First-principles data

[r²SCAN+rVV10] antipolar orthorhombic (Pbca) Hf0.5Zr0.5O2 with Be on 3.12% of the cation sites and compensating vacancies on 1.56% of the O sites, clamped to the polar phase's (001) plane at +2% biaxial strain, in its own lowest orientation, one quasi-random Zr16Hf15BeO63 cell: effective number of nearest neighbors of O = 3.3, average bond length of O = 2.117 angstrom
[r²SCAN+rVV10] Sn-substituted Pca2₁ Hf0.5Zr0.5O2, 6.25% of cation sites, lattice-matched to the polar phase's (001) plane under 0% biaxial strain, own minimum-energy orientation, cation disorder from a single Hf15Zr15Sn2O64 SQS: effective number of nearest neighbors of O = 3.4, average bond length of O = 2.136 angstrom
[r²SCAN+rVV10] vacancy-compensated Mg-doped Hf0.75Zr0.25O2 (monoclinic, P21/c) with 3.12% Mg on cation sites and 1.56% vacancies on O sites, fully relaxed Hf23Zr8MgO63 supercell, one special quasi-random structure: effective number of nearest neighbors of O = 3.4, average bond length of O = 2.127 angstrom
[r²SCAN+rVV10] orthorhombic antipolar Hf0.5Zr0.5O2 (space group No. 61, Pbca) containing europium on 12.5% of its cation sites and charge-balancing oxygen vacancies on 3.12% of its O sites, fully relaxed Hf14Zr14Eu4O62 supercell, one special quasi-random structure: effective number of nearest neighbors of O = 3.3, average bond length of O = 2.147 angstrom
[r²SCAN+rVV10] Sr-substituted polar orthorhombic Hf0.5Zr0.5O2 with Sr on 3.12% of cation sites and 1.56% of the O sites vacant to compensate it, lattice-matched to the polar phase's (001) plane under +1% biaxial strain, own minimum-energy orientation, cation disorder from a single Zr16Hf15SrO63 SQS: effective number of nearest neighbors of O = 3.3, average bond length of O = 2.140 angstrom
[r²SCAN+rVV10] zincblende Zn0.67Mg0.33O with 4.17% Ca cation substitution, fully relaxed Zn30Mg16Ca2O48 supercell, one special quasi-random structure: effective number of nearest neighbors of O = 3.9, average bond length of O = 1.973 angstrom
[r²SCAN+rVV10] polar orthorhombic (Pca21) HfO2 with Sr on 3.12% of the cation sites and Nb on 6.25% of the cation sites, stress-free, one quasi-random Hf29Nb2SrO64 cell: effective number of nearest neighbors of O = 3.3, average bond length of O = 2.125 angstrom
[r²SCAN+rVV10] polar orthorhombic (Pca21) Hf0.75Zr0.25O2 with Si on 6.25% of the cation sites, stress-free, one quasi-random Hf23Zr7Si2O64 cell: effective number of nearest neighbors of O = 3.1, average bond length of O = 2.082 angstrom
[r²SCAN+rVV10] antipolar orthorhombic (Pbca) Hf0.5Zr0.5O2 with Ba on 6.25% of the cation sites and compensating vacancies on 3.12% of the O sites, clamped to the polar phase's (001) plane at +2% biaxial strain, in its own lowest orientation, one quasi-random Hf15Zr15Ba2O62 cell: effective number of nearest neighbors of O = 3.2, average bond length of O = 2.141 angstrom
[r²SCAN+rVV10] La,V co-doped antipolar orthorhombic Pbca HfO2 with 6.25% La and 6.25% V on the cation sites, fully relaxed Hf28La2V2O64 supercell, one special quasi-random structure: effective number of nearest neighbors of O = 3.3, average bond length of O = 2.114 angstrom
[r²SCAN+rVV10] polar Pca2₁ Hf0.5Zr0.5O2 with cation-site La and anion-site H fractions of 3.12% and 1.56% respectively, fully relaxed Zr16Hf15LaO63H supercell, one special quasi-random structure: effective number of nearest neighbors of O = 3.4, average bond length of O = 2.141 angstrom, effective number of nearest neighbors of H = 2.9, average bond length of H = 2.094 angstrom
[r²SCAN+rVV10] monoclinic Hf0.25Zr0.75O2 (P21/c) alloyed with Si at 6.25% of the metal sites, fully relaxed Zr23Hf7Si2O64 supercell, one special quasi-random structure: effective number of nearest neighbors of O = 3.1, average bond length of O = 2.074 angstrom